DFT results

[r2SCAN] GaN (P63mc), interstitial N at the perfect basal screw dislocation, Burgers vector 1/3⟨11-20⟩, line along ⟨11-20⟩, core structure: shuffle set, in the middle of a six-membered ring, one defect per 12.7 Å of line: distance from the dislocation core center to the most stable site, q = 0 = 1.3 angstrom, percentage excess in Voronoi volume, in the pristine core, at its preferred site in charge state 0 = 2.0 %